Calculated properties

crystal, case, theory, avg. d(Ru–O_carboxyl) [Å], number of solute–outer water hydrogen bonds with the solute as donor, number of hydrogen bonds accepted from outer-sphere water molecules
[Ru(C₂O₄)₃]³⁻ trianion in the aqueous phase, "octahedral, doublet, ligand bound by 6 carboxyl O; ligand, in any protonation state: oxalate", B3LYP-D4/C-PCM with 12 explicit outer waters, 2.046, 0.00, 10